Calculated properties

compound	case	method	remark	result
amorphous InGaO_x (In/Ga = 2/1)	O atom (bonded to 2 In and 1 Ga at 1.86 to 2.17 Å), defect-free, quenched sample 3	LAK on r2SCAN geometries	such values missed their lab check; a learned potential made the glass	¹⁷O QCC (C_Q) -4.20 MHz
amorphous In-Ga-Zn oxide (In:Ga:Zn = 3:2:1)	O atom (bonded to 3 In at 2.06 to 2.12 Å), defect-free, quenched sample 6	r2SCAN with semicore states	such values missed their lab check; a learned potential made the glass	¹⁷O QCC (C_Q) 4.21 MHz
amorphous InZnO_x (In/Zn = 1/1)	O atom (bonded to 3 In and 1 Zn; 2.93 Å from the defect) at interstitial H (charge -1; as H on metal; nearest metals Zn at 1.6 Å, In at 1.9 Å, Zn at 2.2 Å, In at 3.2 Å and In at 3.2 Å)	r²SCAN	such values missed their lab check; a learned potential made the glass; usually not the lowest form at this charge	¹⁷O QCC (C_Q) 2.41 MHz; asymmetry η_Q of the quadrupole coupling tensor 0.69
a-InGaZnO (In:Ga:Zn = 1:2:1)	O atom (bonded to 2 Ga and 1 Zn; 2.79 Å from the defect) at an O vacancy holding one H (charge -1; as H on metal; the missing O was bonded to 1 In and 2 Ga; nearest metals Ga at 1.7 Å, Ga at 2.1 Å, Ga at 2.5 Å, In at 3.2 Å and In at 3.4 Å)	LAK on r2SCAN geometries	such values missed their lab check; a learned potential made the glass; metals trap two of the electrons, and in HSE06 such forms are almost never as stable as charge +1; includes a lasting rearrangement of the glass	¹⁷O QCC (C_Q) 5.18 MHz